DFT results

Q: What does DFT (PBEsol) give for the (010) surface of PtPdGeSi [Pmc2_1] (thickness t = 18.3 Å)?
A: The average nearest-neighbour interatomic distance is 2.445 Å, the slab thickness d between the centres of the outermost atoms is 16.96 Å and the separation of the closest pair of atoms is 2.364 Å.

Task: estimate the DFT (PBEsol) result for the (11-20) surface of InAl2P3 [P3m1] (thickness t = 5.9 Å).
Answer: average nearest-neighbour interatomic distance 2.373 Å, slab thickness d between the centres of the outermost atoms 4.656 Å and separation of the closest pair of atoms 2.322 Å

Task: estimate the DFT (PBEsol) result for the (001) surface of Co2GeSi [P2_1] (thickness t = 13.5 Å).
Answer: average nearest-neighbour interatomic distance 2.291 Å, slab thickness d between the centres of the outermost atoms 12.76 Å and separation of the closest pair of atoms 2.200 Å

Task: estimate the DFT (PBEsol) result for the (010) surface of ditantalum pentoxide [Cmmm] (thickness t = 19.5 Å).
Answer: average nearest-neighbour interatomic distance 1.932 Å, slab thickness d between the centres of the outermost atoms 17.52 Å and separation of the closest pair of atoms 1.880 Å

Task: estimate the DFT (PBE) result for the (100) surface of monoclinic aluminum orthoniobate (thickness t = 11.7 Å).
Answer: average nearest-neighbour interatomic distance 1.871 Å, slab thickness d between the centres of the outermost atoms 10.24 Å and separation of the closest pair of atoms 1.786 Å

Task: estimate the DFT (PBE) result for the (10-10) surface of Hf2ZrC3 [P-3m1] (thickness t = 8.6 Å).
Answer: average nearest-neighbour interatomic distance 2.196 Å, slab thickness d between the centres of the outermost atoms 7.190 Å and separation of the closest pair of atoms 2.129 Å

Task: estimate the DFT (PBEsol) result for the (10-10) surface of PtCu5 [P-3m1] (6.8 Å film).
Answer: average nearest-neighbour interatomic distance 2.466 Å, slab thickness d between the centres of the outermost atoms 5.681 Å and separation of the closest pair of atoms 2.435 Å

Q: What does DFT (PBE) give for the (11-20) surface of Fe2SeTe [P-6m2] (4.0 Å film)?
A: The average nearest-neighbour interatomic distance is 2.543 Å, the slab thickness d between the centres of the outermost atoms is 3.314 Å and the separation of the closest pair of atoms is 2.474 Å.

Q: What does rev-vdW-DF2 give for a 2D sheet of carbon [R-3m] (3 ML)?
A: The average nearest-neighbour interatomic distance is 1.423 Å, the height difference Δz between the highest and lowest atoms is 6.814 Å and the average layer-to-layer distance is 3.407 Å.

Q: What does DFT (PBEsol) give for the (001) surface of FeB-type YNi [Pnma] (thickness t = 5.4 Å)?
A: The average nearest-neighbour interatomic distance is 2.522 Å, the slab thickness d between the centres of the outermost atoms is 4.080 Å and the separation of the closest pair of atoms is 2.447 Å.

Task: estimate the DFT (PBE) result for the (010) surface of TiW5 [Cmmm] (thickness t = 20.2 Å).
Answer: average nearest-neighbour interatomic distance 2.713 Å, slab thickness d between the centres of the outermost atoms 17.92 Å and separation of the closest pair of atoms 2.669 Å

Task: estimate the DFT (PBE) result for the (11-20) surface of Mg2AsI [R3m] (thickness t = 8.9 Å).
Answer: average nearest-neighbour interatomic distance 2.609 Å, slab thickness d between the centres of the outermost atoms 7.434 Å and separation of the closest pair of atoms 2.469 Å

Q: What does DFT (PBEsol) give for a (001) slab of AuGa (roughly 13 Å in thickness, outermost Ga sites occupied by Sn)?
A: The average nearest-neighbour interatomic distance is 2.623 Å, the height difference Δz between the highest and lowest atoms is 12.19 Å and the substituent–host NN distance in the slab is 2.800 Å.

Task: estimate the DFT (PBE) result for the (110) surface of VMoNi4 [C2/m] (thickness t = 7.4 Å).
Answer: average nearest-neighbour interatomic distance 2.454 Å, slab thickness d between the centres of the outermost atoms 6.254 Å and separation of the closest pair of atoms 2.414 Å

Task: estimate the PBE+D3(BJ) result for a 2D sheet of MgNSe3 [R-3] (2 ML).
Answer: average nearest-neighbour interatomic distance 2.048 Å, height difference Δz between the highest and lowest atoms 9.736 Å and average layer-to-layer distance 6.381 Å

Q: What does DFT (PBEsol) give for the (100) surface of Ga3Al2PSb4 [Imm2] (thickness t = 4.2 Å)?
A: The average nearest-neighbour interatomic distance is 2.528 Å, the slab thickness d between the centres of the outermost atoms is 3.398 Å and the separation of the closest pair of atoms is 2.292 Å.

Q: What does DFT (PBE) give for the (11-20) surface of Al2PAs [R-3m] (thickness t = 12.7 Å)?
A: The average nearest-neighbour interatomic distance is 2.502 Å, the slab thickness d between the centres of the outermost atoms is 11.13 Å and the separation of the closest pair of atoms is 2.428 Å.

Task: estimate the DFT (PBE) result for the (100) surface of In3Al2As2Sb3 [Imm2] (thickness t = 6.7 Å).
Answer: average nearest-neighbour interatomic distance 2.669 Å, slab thickness d between the centres of the outermost atoms 5.252 Å and separation of the closest pair of atoms 2.472 Å

Q: What does r2SCAN meta-GGA give for the (11-20) surface of BaMgC2O6 [R-3m] (10.1 Å film)?
A: The average nearest-neighbour interatomic distance is 1.499 Å, the slab thickness d between the centres of the outermost atoms is 9.519 Å and the separation of the closest pair of atoms is 1.257 Å.

Task: estimate the DFT (PBEsol) result for the (001) surface of B20 NiSi [P213] (8.9 Å film).
Answer: average nearest-neighbour interatomic distance 2.309 Å, slab thickness d between the centres of the outermost atoms 7.636 Å and separation of the closest pair of atoms 2.255 Å

Q: What does DFT (PBE) give for the (001) surface of orthorhombic platinum monosilicide [Pnma] (thickness t = 15.0 Å)?
A: The average nearest-neighbour interatomic distance is 2.423 Å, the slab thickness d between the centres of the outermost atoms is 14.06 Å and the separation of the closest pair of atoms is 2.374 Å.

Q: What does DFT (PBE) give for the (100) surface of Ru2GeSi [P21] (4.8 Å film)?
A: The average nearest-neighbour interatomic distance is 2.435 Å, the slab thickness d between the centres of the outermost atoms is 3.378 Å and the separation of the closest pair of atoms is 2.377 Å.

Q: What does DFT (PBE) give for the (100) surface of CoNiSi4 [C2/m] (thickness t = 18.6 Å)?
A: The average nearest-neighbour interatomic distance is 2.304 Å, the slab thickness d between the centres of the outermost atoms is 16.91 Å and the separation of the closest pair of atoms is 2.276 Å.

Q: What does DFT (PBEsol) give for the (010) surface of TiAl2 [Cmmm] (18.1 Å film)?
A: The average nearest-neighbour interatomic distance is 2.712 Å, the slab thickness d between the centres of the outermost atoms is 16.31 Å and the separation of the closest pair of atoms is 2.666 Å.